N3NbZr2 in No. 164
functional: DFT (PBE)
electronic DOS in a window of about ±0.4 eV centered on the Fermi energy: 0.359 states/eV per atom

PdSn in Pnma, (100) surface, 6.1 Å film
functional: DFT (PBEsol)
remark: doubtful
electronic DOS in a window of about ±0.2 eV centered on the Fermi energy: 0.542 states/eV per atom

SnSeS in Imma, (110) surface, 5.4 Å film
functional: PET-MAD-S 1.6 (machine-learned potential)
γ_surf: 0.33 J/m²

cesium chloride (CsCl), (110) thin film, thickness: approx. 8 Å
functional: DFT-LDA
CBM depth below vacuum: 1.22 eV

Al4In4N12ScY3 in No. 156, substitutional C impurity at the N site (CN) (site 4 of 6), 1/12 substitution
functional: LAK
largest on-site spin moment: 0.262 μ_B

ruthenium diboride (RuB2) in No. 59, (100) slab, slab thickness = 7.1 Å
functional: r2SCAN meta-GGA
γ_surf: 2.71 J/m²

Cl6Cs2PbSn in No. 83
functional: DFT (PBE)
remark: doubtful: it includes the strain energy of another functional's geometry
E_f: -1.53 eV atom⁻¹

GeHfSn2Si2N8 in Pm
functional: DFT (PBE)
hole effective mass (harmonic mean over directions): 1.575 m0
enthalpy of mixing ΔH_mix from the Pm end members GeSn3Si2N8 and GeHf3Si2N8: -10.08 meV per atom